DFT results

At the r2SCAN+U level, LiV2O5 (P1) (element: Li) shows a calculated band gap after complete Li removal of 1.99 eV.